r²SCAN predicts that NaAgGa2O4 (space group I-4, no. 82) has an electron occupation of the 2p subshell per oxygen atom of 5.0 and a DOS-weighted average of E − E_VBM over occupied O 2p states of -2.94 eV. r²SCAN gives LaYO3 (space group P21/m) an electron occupation of the 5d subshell per lanthanum atom of 1.1, a DOS-weighted average of E − E_VBM over occupied La 5d states of -1.80 eV, an electron occupation of the 4f subshell per lanthanum atom of 0.2, a DOS-weighted average of E − E_VBM over occupied La 4f states of -0.90 eV, an electron occupation of the 4d subshell per yttrium atom of 1.2 and a DOS-weighted average of E − E_VBM over occupied Y 4d states of -1.81 eV. r²SCAN gives ordered AgGa0.5Al0.5 (space group Pmm2, no. 25) an electron occupation of the 3p subshell per aluminum atom of 2.3 and a DOS-weighted average of E − EF over occupied Al 3p states of -4.20 eV. r2SCAN+rVV10 predicts that 6R-TaSe2 (space group R3m, no. 160) has an electron occupation of the 5d subshell per tantalum atom of 3.9, an electron occupation of the 4p subshell per selenium atom of 4.3 and a DOS-weighted average of E − EF over occupied Se 4p states of -3.52 eV.